* methylated a-SiO₂ representing SiOCH, with surface densities of 2.8 nm⁻² for Si-CH₃ and 1.4 nm⁻² for OH, reaction O-H* + SiMe2(NMe2)2 → O-SiMe2(NMe2)* + HNMe2 (SiMe2(NMe2)2 = bis(dimethylamino)dimethylsilane), cell footprint 1.45 nm², gas pressure set to 10 Pa: transition-state theory on HSE06-D3(BJ)//r2SCAN+rVV10 (remark: r2SCAN+rVV10 missed its lab check on sticking probabilities; one patch of a glass that a learned potential made; the slab may have a lower form) Arrhenius activation energy referenced to the adsorbed state at 250 °C 0.68 eV, log10 of the rate constant from the adsorbed state in s⁻¹ at 250 °C 4.5, log10 of the back-reaction rate constant in s⁻¹ at 250 °C -1.8, log10 γ (γ = reaction probability per collision) at 250 °C -5.5
* surface reaction MoO(NH₃)Cl₄(ads) → MoO(NH₃)Cl₃(ads) + Cl(ads) on the Mo/N-terminated (001) plane of β-Mo₂N: optB88-vdW//rev-vdW-DF2 (remark: this method puts whole depositions too far uphill) ΔE of reaction with adsorbates at infinite separation -2.21 eV
* Sn-doped antipolar orthorhombic Pbca ZrO₂ with 18.8% of the cation sites occupied by Sn, no applied stress, one SQS realization with cell contents Zr₂₆Sn₆O₆₄: r2SCAN+rVV10 average AIM (Bader) charge of Sn 2.60 e, average AIM (Bader) charge of Zr 2.69 e, average AIM (Bader) charge of O -1.34 e
* gas-phase reaction Ru(MeCp)(dmpd) + NH3 → Ru(MeCp)(NH2) + Hdmpd, dmpd: 2,4-dimethylpentadienyl: r2SCAN-D4//PBE0-D3(BJ) (remark: not checked against measurements) ΔH_rxn at 298 K 210.6 kJ mol⁻¹
* orthorhombic NiSi [No. 62], N atoms randomly occupying interstitial sites, concentration of 3.1 per 100 host sites: GGA-PBEsol (remark: a cell changed shape, which a film might not allow) minimum N–N nearest-neighbor distance 2.80 Å, closest N···Ni contact 1.87 Å, closest N···Si contact 1.71 Å, minimum Ni–Ni nearest-neighbor distance 2.52 Å, closest Ni···Si contact 2.17 Å, minimum Si–Si nearest-neighbor distance 2.52 Å
* amorphous InGaZnO₄, In atom (neighbours O at 2.05, 2.07, 2.13, 2.29 and 2.45 Å; nearest metal Zn at 3.17 Å; 2.66 Å from the defect) at an O vacancy holding two H (charge +1; as two H on metals; the missing O was bonded to 1 Ga and 3 Zn; nearest metals Zn at 1.8 Å, Zn at 1.9 Å, Zn at 2.6 Å, Ga at 3.1 Å and In at 3.4 Å): LAK on r2SCAN geometries (remark: a learned potential made the glass; the structure isn't a minimum in HSE06; this form is never the stable one in HSE06) atomic s spin population ρ_s in the PAW sphere -0.003 electrons, n_p↑ − n_p↓ within the atomic PAW sphere -0.004 electrons, on-site d spin population (PAW sphere) -0.001 electrons
* amorphous silicon oxycarbide with 9% C and no H (modelled as Si42C10O64), reaction Si-C + H2 → Si-H + H-C of one molecule with one Si-C bond, at one 1.92 Å bond picked as typical, with the attacked Si bonded to 2 O and 2 C, and the leaving C to 4 Si at angles of 100°, 110° and 113° to the bond: r2SCAN+rVV10 (remark: the glass is a bond-switching model; other bonds change too) zero-point vibrational energy (ZPVE) correction to the saddle-point energy relative to the free molecule and the gas-free glass 0.14 eV
* Re on Hf's site in free-standing monolayer 1T-HfSe2: HSE most stable charge state for E_F at midgap 0.00 e, most positive stable charge state 0.00 e, lower limit of the stable charge-state range -1 e
* Si [P63/mmc], extrinsic stacking fault on (0001), repeated every 54 Å: HSE06 on r2SCAN geometries (remark: a shift away from the gap comes only from the repetition) computed bandgap narrowing -0.023 eV, ΔE_VBM (E_VBM minus that of the perfect crystal) -0.021 eV, conduction band minimum relative to that of the pristine bulk 0.002 eV
* the gas-phase protolysis SiF4 + N2H4 → SiF3NHNH2 + HF: PBE0-D3(BJ)//ωB97X-D3(BJ) Δ_rH(298 K) 63.5 kJ mol⁻¹
* gas-phase dissociation CH2=C=O → CHCO + H, parent molecule: ketene: B2GP-PLYP-D3(BJ)//ωB97X-D3(BJ) (remark: not checked against measurements) bond strength (BDE, 0 K) 4.45 eV
* β-Si3N4(0001) with 6.0 NH2 and 6.0 NH per nm², band of the Si-N stretch of NH2 bonded to Si (mixed with the motion of the slab's own bonds; 2 modes per cell) at the reacting site before the step N-H* + SiMe2(NMe2)2 → N-SiMe2(NMe2)* + HNMe2, 1.5 nm² cell: GGA-PBEsol (remark: not checked against measurements) infrared intensity per cell for polarization perpendicular to the surface 21 km/mol